## PdHF6 in C2/m, neutral F vacancy (2-fold site), 32-atom supercell, referenced to the pure elements
r²SCAN+D3(BJ) results
formation energy: 2.27 eV

## CaFe2Al3 in Cmcm, neutral Al-on-Fe antisite, 24-atom cell, from the pure elements
PET-OMat-S (machine-learned potential) results
formation energy: 0.28 eV

## Sr3Au9Ag2 in C2/m, neutral interstitial B atom, 28-atom supercell, referenced to the pure elements
r2SCAN results
remark: doubtful
formation energy: 1.68 eV

## Sc3CuZn3Si2 in P31m, neutral Sc on the Zn site, 27-atom supercell, referenced to the pure elements
BEEF-vdW results
remark: doubtful: it includes the strain energy of another functional's geometry
formation energy: 0.95 eV

## InGaPSb in I212121, neutral In on the P site, 32-atom supercell, referenced to the pure elements
r²SCAN+D3(BJ)+SOC results
remark: doubtful: it includes the strain energy of another functional's geometry
formation energy: 1.88 eV

## Bi2S2Se, neutral Se vacancy in a sheet, 35-atom supercell, referenced to the pure elements
r2SCAN results
formation energy: 2.21 eV

## Cd8S7Se in R3m, neutral H interstitial, 48-atom cell, from the pure elements
HSE06 results
remark: doubtful: it includes the strain energy of another functional's geometry
formation energy: 2.07 eV

## Ga5AlN2As4 in P3m1, neutral Ga-on-As antisite (site 3 of 4), 48-atom cell, from the pure elements
LDA results
remark: doubtful: it includes the strain energy of another functional's geometry
formation energy: 1.10 eV

## HfTi4C5 in R-3m, neutral Ti vacancy (site 2 of 2), 40-atom supercell, referenced to the pure elements
r2SCAN results
formation energy: 9.68 eV

## SrSi2 in R-3m, neutral H interstitial, 24-atom cell, Si-rich
HSE06 results
remark: doubtful: it includes the strain energy of another functional's geometry
formation energy: 0.18 eV

## Mg3Cd2ZnS6 in P3m1, neutral Zn vacancy, 48-atom supercell, referenced to the pure elements
GAM results
remark: doubtful: it includes the strain energy of another functional's geometry
formation energy: 4.19 eV

## Sr4PtPd5P6 in Immm, neutral interstitial P, 32-atom supercell, referenced to the pure elements
optB88-vdW results
remark: doubtful: it includes the strain energy of another functional's geometry
formation energy: 2.78 eV

## TiSiGe in Fdd2, neutral Ge vacancy, 36-atom supercell, referenced to the pure elements
LDA results
remark: doubtful: it includes the strain energy of another functional's geometry
formation energy: 2.53 eV

## Nb2CrPt9 in P4/mmm, neutral Pt vacancy (site 2 of 4), 24-atom supercell, referenced to the pure elements
r²SCAN+rVV10 results
remark: doubtful: it includes the strain energy of another functional's geometry
formation energy: 2.13 eV

## Ge10Si5C in Pm, neutral Si-on-C antisite, 64-atom cell, from the pure elements
PBEsol results
formation energy: -2.73 eV

## Mo7Ni in Im-3m, neutral Mo vacancy (next to 8 Mo), Mo-rich environment, 32 atoms per supercell
LDA results
remark: doubtful: it includes the strain energy of another functional's geometry
formation energy: 3.30 eV